Within vdW-DF-cx, WTe3 [Cmcm, orthorhombic] is found to have a density of states within about 0.2 eV of the Fermi level of 0.456 states/eV per atom. MoVS2Se2 [P-6m2] was studied in rev-vdW-DF2, where its density of states within about 0.2 eV of the Fermi level equals 0.456 states/eV per atom, its spin polarisation near the Fermi level equals -40.63 % and its largest spin moment on one atom equals 0.671 μB. Within LDA (VWN), Fe6SnSi [P4/mmm] (no spin) is found to have a density of states within about 0.2 eV of the Fermi level of 1.962 states/eV per atom. BaLaCoRuO6 [I-4, tetragonal] was studied in DFT-r2SCAN, where its density of states within about 0.2 eV of the Fermi level equals 0.249 states/eV per atom, its spin polarisation near the Fermi level equals -99.94 % and its largest spin moment on one atom equals 2.750 μB.